Computed values

pristine (010) facet of Pnma NiSi (smallest lattice constant b), B atom (bonded to 4 H and B) of intact adsorbed B2H6, surface concentration Γ = 0.89 nm⁻² | r2SCAN ΔSCF on r2SCAN+rVV10 geometries (remark: its lab check passed, but had no case like this; the thin slab distorts; the surface is metastable, as it has a lower form; at best metastable, as a reacted form is lower; a bond of the surface opens) | B 1s BE (vs. EF, one-point calibration to experiment): 189.09 eV
the gas-phase reaction Zn(C2H5)Cl → Zn(C2H5) + Cl | CCSD(T)//PBE0-D3(BJ) (remark: not checked against measurements) | ΔHr(T = 298 K): 456.5 kJ mol⁻¹
hydroxylated monoclinic HfO2 (-111) facet with 2.3 terminal OH and 2.3 μ-OH groups per nm², surface Hf atom (bonded to 6 O, and to S of the adsorbate; 1.8 Å below the adsorbate-free surface's top heavy atom) beside intact adsorbed H2S, surface concentration Γ = 0.76 nm⁻² | HSE06 ΔSCF on r2SCAN+rVV10 geometries (remark: its lab check passed, but had no case like this; its calibration, in a metal, may not carry over; less sure for a transition metal in a compound) | BE(Hf 4f7/2) relative to E_vac of the surface prior to adsorption (single-line experimental calibration): 21.43 eV
C2H2(ads) on clean W(110), not dissociated, surface concentration 0.88E14 cm-2 | vdW-DF2 | d_min(C_ads-W_surf): 2.21 angstrom